DFT results

HfPt3S2Se6 (Cm), neutral Hf interstitial, 24-atom cell / r2SCAN+D3(BJ) / largest displacement of a host atom: 2.634 Å
Y2CS (R-3m), neutral S(i), 28 atoms/cell / DFT-r2SCAN / largest displacement of a host atom: 1.154 Å
Ga5BAs6 (Cm), neutral Li(i), 72 atoms/cell / DFT-r2SCAN / largest displacement of a host atom: 0.142 Å
TiNbCAs (P63mc), neutral As(i), 32 atoms/cell / DFT-r2SCAN / largest displacement of a host atom: 0.403 Å
Hg2Zn5Te7 (I-4m2), neutral Te(i), 28 atoms/cell / DFT-r2SCAN / largest displacement of a host atom: 1.365 Å
Na6CdGe2 (C2/m), neutral V(Cd), 36 atoms/cell / DFT-r2SCAN / largest displacement of a host atom: 1.260 Å
IrCo2Al4 (R-3m), neutral N(i), 28 atoms/cell / DFT-r2SCAN / largest displacement of a host atom: 0.231 Å
HfPt4Se10 (P-3m1), neutral H(i), 45 atoms/cell / r2SCAN+D3(BJ) / largest displacement of a host atom: 0.438 Å
Mn2ZnGa (P4/mmm), neutral B interstitial, 32-atom cell / DFT-r2SCAN / largest displacement of a host atom: 0.208 Å
Ga4B3P7 (Cm), neutral V(P) (site 5 of 7), 42 atoms/cell / DFT-r2SCAN / largest displacement of a host atom: 0.377 Å
La3Bi2Te (P-3m1), neutral Te(i), 24 atoms/cell / DFT-r2SCAN / largest displacement of a host atom: 0.362 Å
SrMgIrGe2 (I-4m2), neutral Ge(i), 25 atoms/cell / DFT-r2SCAN / largest displacement of a host atom: 1.204 Å
CdZn4SSe4 (I-4m2), neutral S interstitial, 30-atom cell / DFT-r2SCAN / largest displacement of a host atom: 1.209 Å
Ba3Ti2InO9 (P-3m1), neutral B(i), 30 atoms/cell / DFT-r2SCAN / largest displacement of a host atom: 0.832 Å
Y2Ir3Zn (R-3m), neutral O interstitial, 24-atom cell / DFT-r2SCAN / largest displacement of a host atom: 0.354 Å
CaRu2O6 (P-31m), neutral V(O), 27 atoms/cell / DFT-r2SCAN / largest displacement of a host atom: 0.165 Å
TiFe2Al (P4/mmm), neutral O(i), 32 atoms/cell / DFT-r2SCAN / largest displacement of a host atom: 0.358 Å
H6Cu3NiO6Cl2 (R-3m), neutral H(i), 36 atoms/cell / DFT-PBEsol / largest displacement of a host atom: 1.248 Å
MgRuAs (Pnma), neutral O(i), 24 atoms/cell / DFT-r2SCAN / largest displacement of a host atom: 0.308 Å
BaIrRhO6 (P312), neutral F interstitial, 27-atom cell / DFT-r2SCAN / largest displacement of a host atom: 0.530 Å
SnSi5C6 (Pmm2), neutral O(i), 48 atoms/cell / DFT-HSE06 / largest displacement of a host atom: 0.423 Å
MgLa2Y (I-4m2), neutral O interstitial, 36-atom cell / DFT-r2SCAN / largest displacement of a host atom: 0.518 Å
NbVI6 (P-31m), neutral I(i), 24 atoms/cell / r2SCAN+D3(BJ) / largest displacement of a host atom: 0.388 Å
SiP (P-3m1), neutral Si(i), 36 atoms/cell / r2SCAN+D3(BJ) / largest displacement of a host atom: 0.215 Å